Simulation summary

PBE0 predicts that a missing O atom next to substitutional F on the O site (V_O–F_O) in ferroelectric orthorhombic HfO2 has a metastable (2-/-) thermodynamic transition level above the valence band edge of 5.76 eV and a metastable (3-/2-) thermodynamic transition level above the valence band edge of 5.69 eV.